Compound; Space group; Case; Theory; Remark; Result
dried amorphous SiO2, with strained, exposed Si and 1.4 free OH per nm²; -; "Cl atom (bonded to Ta; one of 5 alike) of intact adsorbed TaCl5, coverage 0.69 per nm²"; HSE06 ΔSCF on r2SCAN+rVV10 geometries; "not checked against measurements; one small patch, and a learned potential made the glass; the surface is metastable, as it has a lower form; at best metastable, as a reacted form is lower; a bond of the surface opens"; core-level Cl 2p3/2 binding-energy shift (relative to Cl bonded to Ta in gaseous TaCl5, a mean over 5 such atoms) -2.83 eV
HfO2; Pca21, no. 29; O–O defect pair (O_i–O_i), charge +1, spin 1/2, about C1 symmetry, nucleus: O with 1 O at 1.32 Å and 2 Hf at 2.15 to 2.18 Å, part of the defect and with the most spin; r2SCAN on HSE06 geometries; "this charge is never the stable one; the electron may be partly the host's own; in a test radical the isotropic part was over 25% off the all-electron value"; "isotropic ¹⁷O hyperfine coupling a -64.4 MHz; axial ¹⁷O hyperfine coupling b (A∥ = a + 2b) -83.3 MHz"